lone gallium adatom on monolayer MoTe2 by r2SCAN+rVV10 -> d_min(adatom–Te) at the saddle point of the lowest-energy hopping path 3.05 Å, adatom height at the transition state of the easiest hop, relative to the clean surface's outermost atom 2.31 Å, Bader charge at the transition state of the lowest-barrier hop 0.39 e, magnitude of the adatom's Hirshfeld magnetic moment (spin only) at the easiest hop's transition state 0.23 μB